Calculated properties

[r2SCAN meta-GGA] NiFeO(PO4) (C2/c): largest altermagnetic splitting between spin-up and spin-down bands = 0.42 eV, mean altermagnetic spin-splitting energy ⟨ΔE⟩ = 0.074 eV, energy of the lowest non-altermagnetic order relative to the lowest altermagnetic order = 28.6 meV per magnetic atom
[r2SCAN meta-GGA] Tl3BO3 (P63/m): mass density = 7.94 g/cc, energy relative to competing phases = -46 meV/atom, energy of cohesion = 4.43 eV/atom
[r2SCAN meta-GGA] TaNF (P21/c): E_form = -1.97 eV/atom
[diffusion Monte Carlo on cohesion (with LDA's fixed nodes)] As2Se3 (P-3m1): diffusion Monte Carlo cohesive energy = 2.70 eV/atom [measured: As2Se3 (phase not stated): cohesive energy 2.93 eV per atom (heats of formation)]
[r2SCAN meta-GGA] L12 YPd3(111) surface: E_vac − EF = 4.01 eV
[r²SCAN+U] Cs2LiCrF6 (P-3m1): E_form = -3.15 eV/atom
[HSE06 hybrid DFT] GaP (I-43d): magnetic moment per atom = 0.00 Bohr magnetons per atom
[r²SCAN+U] Na2Ac2V3O10 (I4/mmm): theoretical bandgap energy = 1.08 eV